Ba1 Pd1 Zn2 (R3m); r²SCAN; hyperbolic bandwidth: 0.00 eV; avg. Im ε_inter for λ from 800 to 2500 nm: 27